PET-MAD-S 1.6 (machine-learned potential) predicts that ordered Hg$_{0.5}$Zn$_{0.5}$S [No. 156] (+1.6% uniaxial strain along [0001]) has a lowest optical phonon at the zone centre (negative if imaginary) of 38.33 cm⁻¹.
MACE-MPA-0 (machine-learned potential) predicts that Ba2RuSnO6 [P4/mmm] has a lowest optical phonon at the zone centre (negative if imaginary) of 77.12 cm⁻¹.
SevenNet-0 (machine-learned potential) gives Ca2Cu3O4Cl2 [I4/mmm] a lowest optical phonon at the zone centre (negative if imaginary) of 86.92 cm⁻¹.
MACE-MPA-0 (machine-learned potential) predicts that K2CuMnF6 [Fm-3m] has a lowest optical phonon at the zone centre (negative if imaginary) of 30.40 cm⁻¹.
PET-OMat-S (machine-learned potential) predicts that InBN$_2$ [No. 160] has a lowest optical phonon at the zone centre (negative if imaginary) of 160.5 cm⁻¹.
DFT (PBEsol) predicts that B1 SiC (+3% biaxial strain in the (001) plane) has a lowest optical phonon at the zone centre (negative if imaginary) of 216.2 cm⁻¹.
DFT (PBEsol) gives CdTe (+3% shear strain between [110] and [001]) a lowest optical phonon at the zone centre (negative if imaginary) of 141.1 cm⁻¹.
DFT (PBEsol) gives Al3GaN4 [Pm-3m] (at 6 GPa) a lowest optical phonon at the zone centre (negative if imaginary) of 233.4 cm⁻¹.